First-principles data

Calculations on a surface Ta atom (bonded to 5 N, and to N of the adsorbate; 0.7 Å below the adsorbate-free surface's top heavy atom) beside intact adsorbed trisilylamine on distorted, bare (100) slab of cubic TaN (adsorption density 0.65 nm⁻²) with RPBE ΔSCF on r2SCAN+rVV10 geometries (remark: its lab check passed, but had no case like this; the thin slab distorts; the surface is metastable, as it has a lower form; the slab is probably too thin, so it may be 0.4 eV off; its calibration, in a metal, may not carry over; at best metastable, as a reacted form is lower; a bond of the surface opens) yield a Ta 4f7/2 core-level binding energy relative to E_F (calibrated against one experimental peak) of 23.65 eV.